Compound & System & Method & Remark & Result \\
\hline
a-SiO2 with a surface Si-CH3 concentration of 4.1 × 10¹⁴ cm⁻² & etch step (*O)3Si(CH3) + H2O(g) → (*O)3Si(OH) + CH4(g) (H2O replacing CH3), at the Si that starts bonded to O at 1.62, O at 1.64, O at 1.67 and C at 1.85 Å, whose 1.85 Å bond breaks, 1.45 nm² cell & HSE06-D3(BJ)//r2SCAN+rVV10 with a ωB97M-V cluster correction & r2SCAN+rVV10 missed its lab check on barriers; may include the release of crowding strain; one patch of a glass that a learned potential made; one site of one small amorphous model & E(TS) − E(adsorbed reactants) 2.24 eV; energy of the transition state with respect to the infinitely separated reactants 1.89 eV; reverse activation energy relative to the adsorbed products 3.31 eV \\
Si(110) with a single hydrogen atom chemisorbed on each first-layer silicon atom & etch step (*Si)(*SiH)2SiH + H2O(g) + H2O(g) → (*Si)(*SiH)SiH(OH) + *SiH2 + H2O(g) (H2O breaking the Si-Si chain bond, with a second H2O as the proton's relay), 1.25 nm² cell & HSE06-D3(BJ)//r2SCAN+rVV10 with a CCSD(T) cluster correction & r2SCAN+rVV10 missed its lab check on barriers; a lower path may exist & E(TS) − E(adsorbed reactants) 2.25 eV; energy of the transition state with respect to the infinitely separated reactants 1.80 eV; reverse activation energy relative to the adsorbed products 1.86 eV \\
amorphous Si3N4 with 4.3 NH2 and 4.3 NH per nm² & reaction N-H* + PH2(tBu) → N-PH(tBu)* + H2 (PH2(tBu) = (tert-butyl)phosphine), 1.16 nm² cell & HSE06-D3(BJ)//r2SCAN+rVV10 & r2SCAN+rVV10 missed its lab check on barriers; its edge-sharing tetrahedra may be unusually reactive; one patch of a glass that a learned potential made; the slab has a lower form & ETS − EIS, with the adsorbed state as initial state (IS) 2.35 eV; energy of the transition state with respect to the separated reactants 1.70 eV \\
otherwise clean Si(001)-2×1 with one Ge atom in the nearest like top site not bonded to the site & reaction PH2* → PH* + H* (decomposition of an adsorbed fragment; the group's H moves to a surface Si atom that is two bonds from its site, and its P atom bonds to a surface Ge atom that is two bonds from its site) at the two atoms of one dimer (Si-PH2 and Si-H), 2.36 nm² cell & r2SCAN+rVV10 & this method missed its lab check on barriers; a bare dimer is flat rather than buckled in some state; a spin crossing wasn't calculated & barrier height 0.86 eV \\
2×1-reconstructed clean Ge(001) & reaction In (second layer) + Ge (top layer) → In (top layer) + Ge (second layer) (direct exchange between the top two layers; the two bonded atoms swap places directly, with no adatom or vacancy to help), 2.56 nm² cell & r2SCAN+rVV10 & not checked against measurements & Ea from an intermediate 0.86 eV; reverse reaction barrier 1.34 eV; max(Ej − Ei) over all states i and later states j of the reaction path 0.86 eV \\
clean TiN(100) & reaction toluidine → C7H8N* + H* (by C-H scission, on the surface's metal atoms; toluidine = p-toluidine), 1.16 nm² cell & optB88-vdW//r2SCAN+rVV10 & r2SCAN+rVV10 missed its lab check on barriers & ETS − EIS, with the adsorbed state as initial state (IS) 1.62 eV; energy of the transition state with respect to the separated reactants 0.15 eV \\
aminated (001) surface of monoclinic HfO2, with 3.8 bridging NH2 and 3.8 bridging OH per nm² & etch step *Hf + *NH2 + HF(g) → *Hf-F + NH3(g) (HF turning NH2 into NH3), 1.06 nm² cell & r2SCAN+rVV10 & not checked against measurements; no saddle was found; the barrier from the intact adsorbed state is unknown; the surface is metastable, as it has a lower form & ETS − EIS 0.00 eV \\
bare W(110) surface & reaction iPrOH → OiPr* + H* (by O-H scission; iPrOH = isopropanol), 1.13 nm² cell & optB88-vdW//r2SCAN+rVV10 & r2SCAN+rVV10 missed its lab check on barriers & ETS − EIS, with the adsorbed state as initial state (IS) 0.35 eV; energy of the transition state with respect to the separated reactants -0.74 eV \\
Ge(100)-2×1:H, with a single H on every dimer atom & reaction SiH3Me → SiH2Me* + H* (SiH3Me = methylsilane), 1.28 nm² cell & HSE06-D3(BJ)//r2SCAN+rVV10 & r2SCAN+rVV10 missed its lab check on barriers & ETS − EIS, with the adsorbed state as initial state (IS) 1.93 eV; energy of the transition state with respect to the separated reactants 1.55 eV \\
fluorinated monoclinic ZrO2(-111), with 18.0 F per nm² & etch step HBr(g) → Br (on 1 Zr) + H (on 1 O) (HBr splitting its H-Br bond, starting over Zr and O), 1.33 nm² cell & RPBE//r2SCAN+rVV10 & not checked against measurements; a lower path may exist; a surface atom is also pulled from its site; the surface is metastable, as it has a lower form & E(TS) − E(adsorbed reactants) 1.26 eV; energy of the transition state with respect to the infinitely separated reactants 1.51 eV; activation energy of the reverse reaction 0.78 eV; overall forward barrier (maximum energy rise between any two states in reaction order) 1.51 eV \\
amorphous Si2N2O with 1.7 NH2, 3.4 OH and 3.4 NH per nm² & reaction PH3 → PH2* + H* (with the H going to the surface's N or O, opening one of the surface's Si-N bonds), 1.18 nm² cell & HSE06-D3(BJ)//r2SCAN+rVV10 & r2SCAN+rVV10 missed its lab check on barriers; its edge-sharing tetrahedra may be unusually reactive; one patch of a glass that a learned potential made; the slab has a lower form & ETS − EIS, with the adsorbed state as initial state (IS) 1.84 eV; energy of the transition state with respect to the separated reactants 1.43 eV \\
(0001) face of 4H-SiC with a single hydrogen atom on every outermost silicon & reaction Si-H* + RuO4 → Si-(RuO4·H)*, 0.98 nm² cell & HSE06-D3(BJ)//r2SCAN+rVV10 & r2SCAN+rVV10 missed its lab check on barriers; on the hexagonally stacked one of this polytype's two terraces & ETS − EIS, with the adsorbed state as initial state (IS) 0.46 eV; energy of the transition state with respect to the separated reactants 0.06 eV \\